First-principles data

crystal	symmetry	system	theory	calculated gap at face [eV]
PbCrO(BO3)	Pnma	(101) surface, ending in O over B, Pb, 2 O, Pb and O	r2SCAN+U	0.94
(001) C7H8BNO2 surface	P212121	terminated by H over CH, H, H, CO, H, BO, C, HN and CH	r2SCAN+rVV10	3.47